Computed values

Crystal	Symmetry	Case	Theory	ΔHf [eV/atom]	experimental value
TiSiAs	C2/m	-	r2SCAN+rVV10	-0.5	-
Na5GaSe4	P21/m	-	GGA-PBE	-1.0	-
PtBr2	C2/c	-	r2SCAN+rVV10	-0.2	PtBr2 (phase not stated): formation enthalpy = -82 kJ/mol, or -0.283 eV/atom (298 K)
B7O9F3	P1	no spin	r2SCAN+rVV10	-2.6	-
NaLa2SbO6	R-3	-	r2SCANh	-2.8	-
VO2	Pmn21	-	GGA-PBE	-2.2	VO2 (alpha, monoclinic, P21/c): formation enthalpy = -717.6 kJ/mol, or -2.479 eV/atom (298 K)
BeBaSi2Te6	C2	-	HSEsol	-0.5	-
Ni5O8	R-3m	-	r2SCAN+U	-0.7	-
Ag8Ge	I4/mmm	-	r2SCAN+rVV10	0.1	-
TiVSi	P4/nmm	-	GGA-PBE	-0.7	-
LiGeIrO4	Imma	-	r²SCAN	-1.6	-
CoCuF6	C2/m	-	r2SCAN+U	-1.9	-
FeMo3S4	P-1	-	r²SCAN	-0.7	-
AgSO4	C2/c	-	HSE06	-0.9	-
AgF4	Im-3m	-	GGA-PBE	-0.8	-
Pr4O4Se3	Amm2	-	GGA-PBE	-2.7	-
BeSiF6	Fm-3m	-	r2SCAN0	-3.4	-
Cl2·H2O	P2/c	-	r2SCAN+D4	-0.7	-
TiVGaN	P-3m1	-	r²SCAN	-1.1	-
Au3CuMn5	C2	-	r²SCAN	-0.3	-
RuSrOF4	C2/c	-	r²SCAN	-2.7	-
OsRh2Na5O8	C2/m	-	r²SCAN	-1.4	-
TiMn2NiO6	R3	-	r2SCAN+U	-2.2	-
BiSrF6	Cmme	-	r²SCAN	-3.0	-
Cs2AgF5	P4/mmm	-	r²SCAN	-2.0	-
NbOsAg2O6	C2	-	r²SCAN	-1.4	-
Fe2CuO2F4	P21/c	-	r2SCAN+rVV10	-2.0	-
Fe2Co3Ca2O10	P1	-	r²SCAN	-1.9	-
Th2AsTeCl3	Cmcm	-	r2SCAN+rVV10	-2.0	-
SnRh3LaS2	R-3m	-	GGA-PBE	-0.9	-
HfOCl2F	P42/mmc	-	r²SCAN	-2.4	-
Ge2O4HCl	P1	-	r2SCAN+D4	-1.5	-